First-principles data

alpha-hafnium, (101̄0) face, film thickness 16.6 Å / PW91 / density of states N(E) averaged over approximately E_F ± 0.2 eV 1.095 states/eV per atom
hexagonal close-packed nickel, (101̄0) face, film thickness 10.8 Å / GGA-PBE / mean nearest-neighbour distance 2.446 Å / slab thickness between the outermost nuclei 9.098 Å / separation of the closest pair of atoms 2.412 Å